Calculated properties

Compound & Method & Remark & Result \\
\hline
I-42m V$_3$S(110)/F-43m CdTe(100) Schottky contact, lattice match 2 & r2SCAN+rVV10 with HSE06 band edges & this method failed a lab check: a barrier's change between two metals on one substrate & electron barrier 0.130 eV; hole barrier 1.16 eV \\
R-3c NdAlO$_3$(10-11) on top of R-3c Al$_2$O$_3$(01-12), lattice match 2 & r2SCAN+rVV10 with HSE06 band edges & 4f levels left out & valence offset (film less substrate) -1.11 eV; conduction offset (film less substrate) -3.63 eV \\
I-42d ZnSnSb$_2$(101) with a F-43m ScPtSb(110) overlayer, lattice match 3 & r2SCAN+rVV10 & - & work of separation 1.31 J/m²; shortest distance across 2.62 Å; interface dipole -0.405 eV \\
Ag(111) bonded to ZnAl$_2$O$_4$(001) & r2SCAN+rVV10 with HSE06 band edges & - & electron barrier 2.48 eV \\